Simulation summary

With BLYP+D3(BJ), we obtain for CdNa2GeTe2Se2 (space group C2) (remark: doubtful: it relaxed to a cell whose proportions differ from the given one's by over 8%) a ΔHf of -0.6 eV atom⁻¹.

Calculations on BiAgOSe (space group P4/nmm) (under biaxial strain of +3% in the (110) plane, other dimensions fixed) with MN12-SX yield a theoretical direct band gap of 1.069 eV.

Calculations on Cr3Si-type PtTi3 (-1% equibiaxial strain in (111)) with HSE06 yield a softest optical mode frequency at q = 0 (negative if unstable) of 117.6 cm^-1.

With PBEsol, we obtain for intermetallic Hf2V3Pt (space group R-3m) (+1.5% strain applied along the [0001] axis) (remark: without LO-TO splitting) a maximum zone-center phonon frequency (no LO-TO splitting) of 326 cm^-1.

Calculations on BeHg2SeTe2 (space group Imm2) (external pressure of 3 GPa) with r2SCANh+SOC yield a theoretical band gap of 0.7 eV.

With HISS+SOC, we obtain for Pb3SnSeTe3 (space group P4/mmm) (+3% biaxial strain in the (001) plane) an average volume per atom of 34 Å³/atom.

Calculations on InGa2AsP2 (space group I-4m2) with PBEsol yield a ΔHf of -0.3 eV atom⁻¹.

Calculations on Zn2ZrN2 (space group P-3m1) (on the lattice of Mg2ZrN2) with SG4 (remark: without LO-TO splitting) yield a maximum zone-center phonon frequency (no LO-TO splitting) of 490 cm^-1.

Calculations on Hf2S3 (space group R-3m) with r2SCAN+rVV10 yield a ρ of 7.493 g/cm³, an average nearest-neighbor distance of 2.540 angstrom, an a of 3.641 angstrom, a unit-cell parameter c of 26.24 angstrom and a mean distance between the hafnium site and the 6 closest atoms of 2.552 angstrom.

Calculations on strontium lead sulfide (Sr4PbS5) (space group I4/m) with rev-vdW-DF2 yield a conduction-band effective mass of 0.29 m0.

Calculations on intermetallic Sc2MnOs2Sn (space group P-3m1) with PBEsol+DMFT yield a largest long-lived d-shell local moment in the paramagnetic state of 3.248 μB and a max. instantaneous d moment of 3.454 μB.

With HSE06, we obtain for GaAuTeSe (space group I2_12_12_1) a ΔHf of -0.4 eV atom⁻¹.

Calculations on AuNa3C4N4 (space group R3c) with r2SCAN yield a theoretical direct band gap of 4.648 eV.

With HSE06, we obtain for Al3GaAs2Sb2 (space group P-4m2) a theoretical direct band gap of 1.523 eV and a directionally averaged hole effective mass (harmonic mean) of 0.201 m0.

Calculations on Al3Ga5TeSe7 (space group P3m1) (under biaxial strain of -2.25% in the (0001) plane, other dimensions fixed) with SCAN yield a theoretical band gap of 0.4 eV.

With rev-vdW-DF2, we obtain for hexagonal antiperovskite Ba3NSb an average volume per atom of 34 Å³/atom.